DFT results

ordered Mg₀.₂₅Cd₀.₇₅Te₀.₇₅S₀.₂₅ (space group Cm, No. 8) by AM05 → cell volume per atom 31.6 Å3/atom
BiIn₂Pt₄SbTi₄ (space group I4̄, No. 82) by DFT (r2SCAN) → computed band gap 0.89 eV
AgAsCu₂Te₄ (space group I4̄2m, No. 121) by hybrid DFT (HSE06) (remark: doubtful) → computed band gap 0.21 eV
Cs₂SbTe₄Y (space group P2/m, No. 10) by DFT-PBEsol → lowest zone-centre optic mode frequency (negative when imaginary) 33.56 cm-1, direction-averaged optical dielectric constant 9.278, mean long-wavelength refractive index 3.046
Ru2B3 (space group P63/mmc) by DFT-PBEsol → phonon resistivity ρ_ph perpendicular to c at T = 300 K 4.465 μΩ cm, c-axis resistivity due to electron-phonon scattering at 300 K 8.469 μΩ cm, λ_ep 0.129, electron mean free path at 300 K 30.03 nm
ordered In₀.₅Al₀.₅P₀.₅As₀.₅ (space group R3m, No. 160), at 1 GPa by DFT (r2SCAN) → dilatation ΔV/V -1.336 %
4H-SiC (space group P63mc), -1.5% biaxial strain in the (11-20) plane by mBJ → computed direct band gap 4.354 eV; vs experiment: unstrained SiC (3C, F-43m): smallest direct gap = 5.8 eV (X5v-X1c critical point transition, assigned with band calculation, reflectivity)
Mo₅Nb₆W (space group Imm2, No. 44) by hybrid DFT (HSE06) → E_f -0.08 eV/atom
Na4TlI5 (space group Immm) by DFT (LDA) → CBM effective mass 0.46 m_0
AlAuPt₂ (space group P4/mmm, No. 123) by MACE-MPA-0 (machine-learned potential) → cell volume per atom 15.6 Å3/atom
B₂CsNbO₆ (space group R3̄m, No. 166) by N12 (remark: doubtful) → CBM effective mass 1.11 m_0
rutile tin dioxide (space group P4₂/mnm, No. 136), -2% uniaxial strain along [001] by DFT (r2SCAN) (remark: without LO-TO splitting) → highest-frequency Γ mode without LO–TO splitting 770 cm-1; vs experiment: unstrained SnO2 (rutile, P42/mnm): highest zone-centre phonon = 782 cm⁻¹ (single crystal, B2g)
As₂Li₃Sc (space group P3̄m1, No. 164), on the lattice of Li3GdAs2 by DFT-PBEsol (remark: without LO-TO splitting) → highest-frequency Γ mode without LO–TO splitting 433 cm-1
ordered Pd₂Si₀.₅Ge₀.₅ (space group Imma, No. 74) by DFT (r2SCAN) → lowest zone-centre optic mode frequency (negative when imaginary) 12.89 cm-1
Cd₂Hg₄SSe₅ (space group Cm, No. 8) by DFT-PBEsol → v_t (polycrystal) 1.412 km/s, Debye temperature (elastic) 156.2 K
ordered ZnSe₀.₅Te₀.₅ (space group P3m1, No. 156) by TPSSh → computed band gap 1.40 eV; vs experiment: ZnSe0.5Te0.5 (alloy, F-43m): band gap = 2.3 eV